vanadium zinc aluminum carbide V₄ZnAlC₂ (P-6m2), in the V₄AuAlC₂ lattice | optB86b-vdW | calculated energy band gap: 0.00 eV
intermetallic Sc₃Hf₂ZrRu₆ (Immm) | PBEsol | calculated energy band gap: 0.00 eV
intermetallic HfPdAgAl (F-43m), pressurized to 5 GPa | r2SCAN+SOC | calculated energy band gap: 0.00 eV
Hg₃MgSSe₂Te (Cm), under biaxial strain of -1.2% in the (100) plane | HSE06 | calculated energy band gap: 0.87 eV
Be3CdS2Se2 (R3m) | DD-r2SCANH | calculated energy band gap: 2.59 eV
Be2SSe (P-4m2), +1.6% uniaxial strain along [110] | HSE06 | calculated energy band gap: 3.43 eV
ZrTaTi2Si4 (Pm) | HISS | calculated energy band gap: 0.00 eV
intermetallic LaAu₂Al (R-3m) | HSE12s | calculated energy band gap: 0.00 eV